Simulation summary

formula & case & theory & remark & result \\
\hline
an O vacancy near the interface of SiO2 on the polar faces of 4H-SiC (model 3) & 0.6 Å into the amorphous SiO2 from interface 2, the C face, (000-1), of 4H-SiC against SiO2, at a site bonded to 1 C + 1 Si & HSE06 & one site in one model; one charge is only metastable; not converged with the cell's size; this method missed its lab check & (+2/+1) charge transition level above the VBM of 4H-SiC -0.30 eV; E_CBM − ε(+2/+1) in 4H-SiC 3.44 eV; thermodynamic transition level ε(+2/+1) relative to the valence band maximum of amorphous SiO₂ 2.32 eV; (+2/+1) charge transition level below the CBM of amorphous SiO₂ 5.16 eV; (+2/0) charge transition level above the VBM of 4H-SiC -0.99 eV; E_CBM − ε(+2/0) in 4H-SiC 4.12 eV \\
interstitial C defect in the near-interface region of an Al₂O₃/4H-SiC(0001) stack & 0.7 Å into the amorphous Al2O3 from interface 1, the Si face, (0001), of 4H-SiC against Al2O3, bonded to 1 C + 3 Si at charge +2, bonded to 4 Si at charge -2 & HISS & one site in one model; a metastable level in HSE06; includes a wider rearrangement of the stack; its depth differs with its charge; the same calculation in HSE06 missed its lab check & (+2/+1) charge transition level above the VBM of 4H-SiC 3.13 eV \\